Calculated properties

We ran r2SCAN+rVV10 on the reaction I* + H* → HI(g) (recombinative desorption) at an adatom and the nearest rest atom (Ge-I and Sn-H) on otherwise clean Ge(111)-2×2 with adatoms (1.66 nm² cell) (remark: the saddle may be that of another motion) and found that its transition-state interatomic distance of the I–H bond made in the reaction is 1.70 angstrom, its TS bond length of the Sn–H bond that is cleaved is 2.33 angstrom, its TS bond length of the Ge–I bond that is cleaved is 3.85 angstrom and its ν_i(TS), lower bound is 11 cm⁻¹.
When a Zn atom (bonded to 4 O; 3.36 Å from the defect) at interstitial H (charge +1; as a hydroxyl; nearest metals Ga at 2.2 Å, Ga at 2.4 Å, Zn at 2.5 Å, In at 3.0 Å and In at 3.0 Å) in amorphous oxide with a metal composition of In:Ga:Zn = 3:2:1 is calculated with r²SCAN (remark: such values missed their lab check; a learned potential made the glass), the electric quadrupole interaction constant C_Q(⁶⁷Zn) is -20.3 MHz and the electric field gradient asymmetry parameter is 0.20.
When interstitial ruthenium within the layer of free-standing single-layer 2H-MoS2 is calculated with r2SCAN+rVV10 (remark: the same atoms are lower as another defect; not checked against measurements), the q = 0 formation energy w.r.t. hcp Ru is 4.82 eV.
We ran r2SCAN+rVV10 on an O atom (in C2H5O; bonded to C, and to 2 Y of the surface) of reacted EtOH (split into C2H5O (on Y) and H (on O)) on C-type (bixbyite) Y2O3(111) without adsorbates (adsorbate coverage of 0.52 per nm²) (remark: other products may be lower) and found that its r(O-C) is 1.41 angstrom, its shortest O–Y_surf bond distance is 2.40 angstrom, its longest adsorbate–surface O–Y bond is 2.43 angstrom and its height above the topmost non-hydrogen atom of the adsorbate-free surface is 0.4 angstrom.
When the etch step *TiCl2 + *O + HF(g) + H2O(g) → *TiCl2-F + *O-H + H2O(g), where F is shared with Ti (HF splitting its H-F bond over TiCl2 and O, with H2O as the proton's relay) on chlorinated rutile TiO2(110), with 2.6 terminal Cl and 2.6 bridging Cl per nm² (at a site where one Ti atom starts bonded to O at 1.83, O at 1.84, O at 1.96, O at 2.01, Cl at 2.47, Cl at 2.50 Å, 1.15 nm² cell) is calculated with RPBE//r2SCAN+rVV10 (remark: not checked against measurements; a barrierless path may exist; a higher saddle may lie on the way; includes the strain of a crowded layer; other bonds change too; sensitive to the slab's thickness; the barrier may be largely the molecule's release from another site; the product isn't quite the equation's; the saddle covers only a later part of the step; the saddle covers only part of the step), the E_TS − E_products(ads) is 0.26 eV.
When an O atom (bonded to 2 In and 2 Zn at 1.99 to 2.26 Å) in In-Zn-O in the amorphous phase (In:Zn at. ratio 1:2) (quenched sample no. 5, free of defects) is calculated with HSE06 on r2SCAN geometries (remark: such values missed their lab check; a learned potential made the glass), the electric quadrupole coupling constant C_Q of the O-17 nucleus is -1.61 MHz.
When a Ga vacancy near the interface of Al2O3 on Ga-terminated GaAs(001) (9.0 Å into the GaAs from interface 2, the lower cation-terminated (001) face of GaAs against Al2O3, at a site bonded to 4 As) is calculated with HSE (remark: one site in one model; the defect moves or rebonds away from this site; this method missed its lab check), the a_iso (69Ga, atom with the most spin, q = 0) is 2251.4 MHz.
We ran r²SCAN on Al2Pt (space group Fm-3m) (CaF2-type, under uniaxial tensile stress along [210]) and found that its d(Al–Al) (most elongated Al–Al bond, tensile strain ε = 0%) is 2.949 angstrom, its d(Al–Al) (most elongated Al–Al bond, tensile strain ε = 1%) is 2.975 angstrom, its d(Al–Al) (most elongated Al–Al bond, tensile strain ε = 2.5%) is 3.015 angstrom, its d(Al–Al) (most elongated Al–Al bond, tensile strain ε = 5%) is 3.087 angstrom and its d(Al–Al) (most elongated Al–Al bond, tensile strain ε = 7.5%) is 3.165 angstrom.
We ran LAK with a full core hole on r2SCAN geometries on an O atom (neighbours Ga at 1.83 Å (which has 4 O), Ga at 1.85 Å (4 O), In at 2.24 Å (5 O); 2.34 Å from the defect) at an O vacancy (charge +2; the missing O was bonded to 2 Ga and 1 Zn; nearest metals Ga at 2.1 Å, Ga at 2.4 Å, Ga at 2.8 Å, Ga at 3.0 Å and Zn at 3.2 Å) in amorphous oxide with a metal composition of In:Ga:Zn = 1:4:1 (convolved with a 1 eV broadening function, energies calibrated on the observed peak of ZnO) (remark: not checked against measurements; a learned potential made the glass) and found that its O K-edge XANES peak height (absolute cross section, peak 1 of 2) is 1.01 Mb and its O K-edge XAS intensity at the top of peak 2 of 2 (as a cross section) is 0.92 Mb.
We ran ωB97X-D3(BJ) on gaseous CrO2(SiClF2)Cl (remark: a species has a lower, rearranged form) and found that its dipole moment is 1.21 D.
We ran ωB97X-D3(BJ) on the vapor-phase conversion of ScHBr2 and BH3 into ScH2Br and BH2Br by exchange of ligands and found that its first reactant's reacting Sc–Br bond length is 2.43 angstrom, its Mayer's bond order for the reacting scandium-bromine bond in the first-listed reactant is 1.06, its Hirshfeld charge of Sc in the first reactant is 0.65 e, its length of the boron–hydrogen bond that reacts in the second reactant is 1.20 angstrom, its Mayer bond order (MBO) of the reactive B–H bond in the second reactant is 0.98 and its Hirshfeld (stockholder) charge of boron in the second reactant is 0.18 e.
When a Zn atom (bonded to 4 O; 3.86 Å from the defect) at interstitial H (charge -1; as a hydroxyl; nearest metals Ga at 2.4 Å, Ga at 2.4 Å, In at 2.8 Å, Ga at 2.9 Å and Ga at 3.0 Å) in amorphous oxide with a metal composition of In:Ga:Zn = 1:2:1 is calculated with HSE06 on r2SCAN geometries (remark: such values missed their lab check; a learned potential made the glass; it may ionize in a larger cell; metals trap two of the electrons, and in HSE06 such forms are almost never as stable as charge +1; includes a lasting rearrangement of the glass), the electric quadrupole interaction constant C_Q(⁶⁷Zn) is -20.0 MHz.
When [Mn(C2O4)2(H2O)2]²⁻ dissolved in water (distorted octahedral, sextet, ligand bound by 4 carboxyl O; ligand, in any protonation state: oxalate) is calculated with B3LYP-D4/C-PCM with no outer waters, the shortest Mn–O(carboxyl) bond length is 2.164 angstrom, the maximum Mn–O(carboxyl) bond distance is 2.172 angstrom and the Mn–OH₂ distance is 2.278 angstrom.
When the third transition state in the aqueous cleavage of the Si-Si bond of SiH2(OH)-SiH3 (a cluster model of silicon) by OH⁻ with N(CH3)4⁺ (3 further explicit waters, etchant at 1 mol/L, its parts already together, associative path; at this point: H transfer) is calculated with B3LYP-D4/C-PCM, the Si-Si bond distance (bond to the leaving group) is 4.120 angstrom and the absolute value of the imaginary frequency is 1050 cm⁻¹.
We ran binary-encounter-Bethe (BEB) theory on G0W0 levels//ωB97X-D3(BJ) on gaseous PtOBr2 (name: dibromooxoplatinum) (remark: not checked against measurements; a ground state's spin is unsure) and found that its σ_ion (total, electron impact, 70 eV) is 15.4 Å², its σ_ion (total, electron impact, 100 eV) is 14.9 Å², its σ_ion (total, electron impact, 200 eV) is 11.8 Å², its σ_ion (total, electron impact, 500 eV) is 6.92 Å² and its σ_ion (total, electron impact, 1000 eV) is 4.20 Å².
When a free-standing (100) film of 8 cation layers cut from tetragonal (P42/nmc) Hf0.5Zr0.5O2 (indexed on a 3.6 × 3.6 × 5.2 Å cell, Hf and Zr in alternate planes, with 1 HF taken up on each face per 37 Å² cell) is calculated with HSE06 on r2SCAN+rVV10 geometries (remark: not checked against measurements), the polymorph energy of the bulk from which the slab was cut, measured from the monoclinic (P21/c) bulk is 124.3 meV per cation.
When N on P's site next to S on P's site in zinc-blende InP (space group F-43m) (charge +1, Cs symmetry, local vibrational mode: the 3rd highest of 3) is calculated with HSE06 at r2SCAN's lattice, the harmonic vibrational frequency (64-site supercell, single k-point) is 429 cm⁻¹.
When the reaction HfHCpN* → HfH(Cp)* + N* on Hf/N-terminated HfN(100) is calculated with harmonic transition-state theory on optB88-vdW//rev-vdW-DF2 (remark: the same calculation in rev-vdW-DF2 missed its lab check on barriers), the log10(k_f/s⁻¹) at 200 °C is -16.7, the log10(k_f/s⁻¹) at 300 °C is -11.5, the log10(k_f/s⁻¹) at 400 °C is -7.9 and the log10(k_rev/s⁻¹) at 300 °C, per site at unit coverages is 10.0.
We ran r2SCAN ΔSCF on r2SCAN+rVV10 geometries on a C atom (in CH3N; bonded to 3 H and N) of the adsorbed product of the step NMe2* → NMe* + CH3* (earlier: NMe2 is adsorbed alone) on bare Co(0001) surface (adsorbate coverage of 1.19 per nm²) (remark: not checked against measurements; the product may have lower forms) and found that its core-level C 1s binding-energy shift (relative to C bonded to 3 H and N in gaseous HNMe2, after adding the adsorbate-free surface's work function) is -1.30 eV, its initial-state part of the C 1s shift (relative to C bonded to 3 H and N in gaseous HNMe2, after adding the adsorbate-free surface's work function) is 1.28 eV and its final-state (screening) part of the C 1s shift (relative to C bonded to 3 H and N in gaseous HNMe2, after adding the adsorbate-free surface's work function) is -2.58 eV.
We ran RPBE + transition-state theory with a kT/h prefactor on a near-interface Ga-O bond in amorphous SiO2/β-Ga2O3(-201) (0.0 Å into the β-Ga2O3 from interface 1, total charge 0, reaction: Ga-O + NH3 → Ga-NH2 + H-O) (remark: one path at one site in one model; not checked against measurements) and found that its log10 of the zero-point-energy-corrected forward reaction frequency in Hz (s⁻¹) at 125 °C is 4.9, its log10 of the zero-point-energy-corrected forward reaction frequency in Hz (s⁻¹) at 400 °C is 8.4, its decadic logarithm of the ZPVE-corrected rate constant of the reverse reaction in s⁻¹ at 125 °C is 4.8 and its decadic logarithm of the ZPVE-corrected rate constant of the reverse reaction in s⁻¹ at 400 °C is 8.4.
When the reaction Al(NH2)* + F* + NH3(g) → Al(NH2)2* + HF(g) at a top Al atom (originally bonded to 3 F and 3 O) on fluorinated α-Al2O3 (0001) surface with an F coverage of 10.2 nm⁻² (rebuilt surface, 1.37 nm² simulation cell) is calculated with rev-vdW-DF2//r2SCAN+rVV10 (remark: not checked against measurements; the surface has many rebuilt forms, and lower ones may exist), the reaction energy of the ligand's uptake is 0.17 eV.
When the reaction Ni(CH2CHCH2)(Cp)* → Ni(CH2CHCH)(Cp)* + H* on Al/Ni-terminated NiAl(110) precovered with 2.1 CH3CH(CH2)CH3 per nm² (0.94 nm² cell) is calculated with harmonic transition-state theory on RPBE//rev-vdW-DF2 (remark: may be too fast, as any rise to the separated fragments isn't counted; the reactant is unbound in this method, so this means little), the log10(k_f/s⁻¹) at 200 °C is -1.9, the log10(k_f/s⁻¹) at 300 °C is 0.6 and the log10(k_f/s⁻¹) at 400 °C is 2.3.
When B on Ga's site next to interstitial Li in wurtzite GaN (space group P63mc) (charge +1, Cs symmetry, local vibrational mode: the 6th highest of 9, in a phonon gap) is calculated with r²SCAN (remark: its lab check passed, but had no case like this), the harm. freq. is 442 cm⁻¹, the harmonic vibrational frequency with the defect's ¹¹B replaced by ¹⁰B is 446 cm⁻¹ and the harmonic vibrational frequency with one ¹⁴N atom 1.79 Å from the defect's B replaced by ¹⁵N is 438 cm⁻¹.
We ran r2SCAN on r2SCAN+rVV10 geometries on the reaction La-O + H2O → La-OH + H-O of one molecule with one La-O bond in non-crystalline La2O3 (for one 2.45 Å bond chosen for a low-energy transition state, attacked La bonded to 6 O, leaving O bonded to 4 La at 91°, 102° and 152° to that bond) (remark: the same calculation in r2SCAN+rVV10 missed its lab check on reaction energies; a learned potential made the glass; other bonds change too; the search is unsure in glasses with a metal; the attacked bond doesn't fully break) and found that its energy of reaction from the separated gas molecule and glass, negative when energetically favored is -1.39 eV.
When Sr incorporated on the Zr sublattice paired with Ta incorporated on the Zr sublattice (Sr_Zr–Ta_Zr) in monoclinic ZrO2 (space group P2_1/c) (charge -2, spin 1/2, about C1 symmetry, nucleus: Zr with 7 O at 2.06 to 2.27 Å, 3.42 Å from the atom with the most spin) is calculated with HSE (remark: hardly checked against measurements for such a metal; the isotropic part is numerically unsure by about 3 MHz; the isotropic part lacks core polarization), the smallest-magnitude principal value of the ⁹¹Zr hyperfine tensor is -10.1 MHz, the ⁹¹Zr hyperfine interaction tensor eigenvalue of second-largest magnitude is -11.2 MHz and the ⁹¹Zr principal hyperfine coupling constant of largest magnitude is -11.9 MHz.
We ran DD-PBE0 on HSE06 geometries on a W interstitial defect (W_i) in zinc-blende GaAs (space group F-43m) (charge state +3, total spin 3/2, approximate point group Td (-43m)) and found that its spin population summed over all As atoms is 0.78 electrons, its spin population summed over all Ga atoms is 0.29 electrons and its spin population summed over all W atoms is 1.93 electrons.
When a shorted capacitor of wurtzite Zn0.67Mg0.33O (0001) between Ta-ended TaC(111) electrodes (8 cation planes thick, ordered alloy with zigzag chains of the rarer cation, rock-salt TaC strained to fit the film, single domain, planes counted from the interface that the polarization points away from) is calculated with r2SCAN+rVV10 (remark: not checked against measurements; an interface reacted), the layer-resolved out-of-plane cation–anion polar shift (cation layer 1) is 0.83 angstrom, the layer-resolved out-of-plane cation–anion polar shift (cation layer 2) is 0.60 angstrom, the layer-resolved out-of-plane cation–anion polar shift (cation layer 3) is 0.60 angstrom, the layer-resolved out-of-plane cation–anion polar shift (cation layer 4) is 0.60 angstrom, the layer-resolved out-of-plane cation–anion polar shift (cation layer 5) is 0.60 angstrom and the layer-resolved out-of-plane cation–anion polar shift (cation layer 6) is 0.60 angstrom.
We ran optB88-vdW//rev-vdW-DF2 on Al(C2H5)3F* → Al(C2H5)2F* + C2H5* on aluminum-terminated D0₂₃-phase ZrAl3(110) (remark: the same calculation in rev-vdW-DF2 missed its lab check) and found that its activation barrier relative to the adsorbed reactant is 0.54 eV.
We ran DD-r2SCAN + one-dimensional multiphonon theory with HSE06 coupling on C incorporated on the O sublattice (C_O) in ferroelectric orthorhombic HfO2 (O site, CN = 4 (Hf), d_avg = 2.18 Å, M = 0 μB (q = +4), 1 μB (q = +3), metastable at q = +4) (remark: it has rearranged away from the named sites; the repulsion is overstated; depends on where the coupling is taken; such values missed their lab check badly, and real capture can be far faster) and found that its direct MPE hole capture cross section at 300 K (initial charge +3) is 8.7e-22 cm².
When the reaction Si-O + HCl → Si-Cl + H-O of one molecule with one Si-O bond in non-crystalline HfSiO4 (local environment of one typical 1.65 Å bond: 4 O around the attacked Si, 1 Si and 2 Hf around the leaving O, whose remaining bonds make 125° and 137° with that bond) is calculated with PBE0-D3(BJ) on r2SCAN+rVV10 geometries (remark: a learned potential made the glass; the highest of 2 saddles; leaves out any barrier to the bond's final parting), the calculated zone-center band gap of the transition-state supercell is 5.15 eV.
When the reaction H2* → 2 H* on Al-terminated RuAl(100) precovered with 20.5 H per nm² (supercell area of 1.07 nm²) is calculated with rev-vdW-DF2 (remark: not checked against measurements), the reaction energy relative to isolated adsorbed species, without coadsorbate interactions is 0.20 eV.
When the gas-phase reaction SiBr4 + H2O2 → SiBr3OOH + HBr is calculated with transition-state theory with Eckart tunneling on ωB97M-V//ωB97X-D3(BJ) (remark: this method missed its lab check on rates), the log10(k_∞/cm³ molecule⁻¹ s⁻¹) at 100 °C is -26.8, the log10(k_∞/cm³ molecule⁻¹ s⁻¹) at 200 °C is -24.1, the log10(k_∞/cm³ molecule⁻¹ s⁻¹) at 300 °C is -22.3 and the log10(k_∞/cm³ molecule⁻¹ s⁻¹) at 400 °C is -20.9.